Calculated properties

compound  space group  method  remark  result
Hg3TaSe2F6  C2/m  r²SCAN+rVV10 shifted to the HSE06 gap  -  calculated onset above band gap 0.40 eV; onset of direct absorption at 10 per μm 0.97 eV; direct absorption at 589 nm 12 per μm; efficiency of an ideal solar cell 0.5 μm thick by direct absorption 8.1 %
orthorhombic TlRa₂Cu₂CmO₇  Pmm2, No. 25  r²SCAN shifted to the HSE06 gap  -  calculated onset above band gap 0.14 eV; onset of direct absorption at 10 per μm 2.87 eV; direct absorption at 589 nm 0.00 per μm; efficiency of an ideal solar cell 0.5 μm thick by direct absorption 15.2 %
rhombohedral Li₄CuAt₅  R3m, No. 160  r²SCAN+rVV10 shifted to the HSE06 gap  -  calculated onset above band gap 0.01 eV; onset of direct absorption at 10 per μm 4.52 eV; direct absorption at 589 nm 0.00 per μm; efficiency of an ideal solar cell 0.5 μm thick by direct absorption 12.4 %
Ba2TiSe4  P21/m  r²SCAN+rVV10 shifted to the HSE06 gap  -  calculated onset above band gap 0.12 eV; onset of direct absorption at 10 per μm 3.06 eV; direct absorption at 589 nm 0.00 per μm; efficiency of an ideal solar cell 0.5 μm thick by direct absorption 6.7 %
KAg2MnCl8  P-1  r²SCAN+U+rVV10 shifted to the HSE06 gap  -  calculated onset above band gap 0.22 eV; onset of direct absorption at 10 per μm 1.79 eV; efficiency of an ideal solar cell 0.5 μm thick by direct absorption 26.8 %
orthorhombic MgNiPdO₄  Imma, No. 74  r²SCAN+U shifted to the HSE06 gap  -  calculated onset above band gap 0.71 eV; onset of direct absorption at 10 per μm 3.13 eV; direct absorption at 589 nm 0.90 per μm; efficiency of an ideal solar cell 0.5 μm thick by direct absorption 12.2 %
monoclinic C₈H₂₂I₆N₂Pb  P2₁/c, No. 14  r²SCAN shifted to the HSE06 gap with spin–orbit coupling  -  calculated onset above band gap 0.00 eV; onset of direct absorption at 10 per μm 2.87 eV; direct absorption at 589 nm 1.4 per μm; efficiency of an ideal solar cell 0.5 μm thick by direct absorption 19.6 %
rhombohedral Rb₃Tm₃ThTe₈  R3̄m, No. 166  r²SCAN+rVV10 shifted to the HSE06 gap  4f levels left out  calculated onset above band gap 0.68 eV; onset of direct absorption at 10 per μm 2.78 eV; direct absorption at 589 nm 0.14 per μm; efficiency of an ideal solar cell 0.5 μm thick by direct absorption 11.4 %
orthorhombic bismuth thiophosphate (BiPS₄)  Ibca, No. 73  r²SCAN shifted to the HSE06 gap with spin–orbit coupling  -  calculated onset above band gap 0.09 eV; onset of direct absorption at 10 per μm 2.39 eV; direct absorption at 589 nm 2.6 per μm; efficiency of an ideal solar cell 0.5 μm thick by direct absorption 22.4 %
triclinic BOS  P1, No. 1  r²SCAN+rVV10 shifted to the HSE06 gap  -  calculated onset above band gap 1.11 eV; onset of direct absorption at 10 per μm 3.31 eV; direct absorption at 589 nm 0.00 per μm; efficiency of an ideal solar cell 0.5 μm thick by direct absorption 1.4 %
monoclinic Cs₆SI₂Cl₂  C2/m, No. 12  r²SCAN+rVV10 shifted to the HSE06 gap  -  calculated onset above band gap 0.06 eV; onset of direct absorption at 10 per μm 3.32 eV; direct absorption at 589 nm 0.00 per μm; efficiency of an ideal solar cell 0.5 μm thick by direct absorption 5.7 %
monoclinic FeZr₂S₄  Cm, No. 8  r²SCAN shifted to the HSE06 gap  -  calculated onset above band gap 0.11 eV; onset of direct absorption at 10 per μm 1.22 eV; direct absorption at 589 nm 39 per μm; efficiency of an ideal solar cell 0.5 μm thick by direct absorption 20.6 %
orthorhombic RaSeCl  Immm, No. 71  r²SCAN+rVV10 shifted to the HSE06 gap  -  calculated onset above band gap 2.24 eV; onset of direct absorption at 10 per μm 4.60 eV; direct absorption at 589 nm 0.00 per μm; efficiency of an ideal solar cell 0.5 μm thick by direct absorption 0.8 %
monoclinic K₂MoI₄Cl₂  C2/m, No. 12  r²SCAN+U+rVV10 shifted to the HSE06 gap  -  calculated onset above band gap 0.18 eV; onset of direct absorption at 10 per μm 1.48 eV; direct absorption at 589 nm 5.3 per μm; efficiency of an ideal solar cell 0.5 μm thick by direct absorption 22.4 %
monoclinic CaIrVO₆  C2/c, No. 15  r²SCAN shifted to the HSE06 gap  -  calculated onset above band gap 0.13 eV; onset of direct absorption at 10 per μm 2.14 eV; direct absorption at 589 nm 4.7 per μm; efficiency of an ideal solar cell 0.5 μm thick by direct absorption 20.0 %
monoclinic K₃LiPu₂S₆  C2/m, No. 12  r²SCAN+rVV10 shifted to the HSE06 gap  -  calculated onset above band gap 0.19 eV; onset of direct absorption at 10 per μm 2.13 eV; direct absorption at 589 nm 8.0 per μm; efficiency of an ideal solar cell 0.5 μm thick by direct absorption 23.2 %
monoclinic Ba₂ZnSbAs  P2₁/m, No. 11  r²SCAN+rVV10 shifted to the HSE06 gap  -  calculated onset above band gap 0.50 eV; onset of direct absorption at 10 per μm 1.69 eV; direct absorption at 589 nm 26 per μm; efficiency of an ideal solar cell 0.5 μm thick by direct absorption 18.4 %
trigonal nickel trichloride (NiCl₃)  P312, No. 149  r²SCAN+U+rVV10 shifted to the HSE06 gap  -  calculated onset above band gap 0.12 eV; onset of direct absorption at 10 per μm 2.06 eV; direct absorption at 589 nm 8.3 per μm; efficiency of an ideal solar cell 0.5 μm thick by direct absorption 23.8 %
monoclinic Ag₂MnF₈  C2/m, No. 12  r²SCAN+U shifted to the HSE06 gap  -  calculated onset above band gap 0.05 eV; onset of direct absorption at 10 per μm 2.69 eV; direct absorption at 589 nm 0.00 per μm; efficiency of an ideal solar cell 0.5 μm thick by direct absorption 11.2 %
monoclinic C₂₂H₁₂S  P2₁, No. 4  r²SCAN+rVV10 shifted to the HSE06 gap  -  calculated onset above band gap 0.11 eV; onset of direct absorption at 10 per μm 2.60 eV; direct absorption at 589 nm 0.00 per μm; efficiency of an ideal solar cell 0.5 μm thick by direct absorption 9.1 %
Tl2MgCrF6  I4/mmm  r²SCAN+U shifted to the HSE06 gap  -  calculated onset above band gap 1.50 eV; onset of direct absorption at 10 per μm 6.32 eV; direct absorption at 589 nm 0.00 per μm; efficiency of an ideal solar cell 0.5 μm thick by direct absorption 1.0 %
hexagonal La₃BeInS₇  P6₃, No. 173  r²SCAN shifted to the HSE06 gap  -  calculated onset above band gap 0.13 eV; onset of direct absorption at 10 per μm 3.71 eV; direct absorption at 589 nm 0.00 per μm; efficiency of an ideal solar cell 0.5 μm thick by direct absorption 8.0 %
monoclinic SrLaAuSe₃  P2₁/m, No. 11  r²SCAN+rVV10 shifted to the HSE06 gap  -  calculated onset above band gap 0.03 eV; onset of direct absorption at 10 per μm 2.95 eV; direct absorption at 589 nm 6.1 per μm; efficiency of an ideal solar cell 0.5 μm thick by direct absorption 26.3 %
monoclinic AgAsS₂  -  r²SCAN shifted to the HSE06 gap  -  calculated onset above band gap 0.10 eV; onset of direct absorption at 10 per μm 2.83 eV; direct absorption at 589 nm 0.00 per μm; efficiency of an ideal solar cell 0.5 μm thick by direct absorption 11.6 %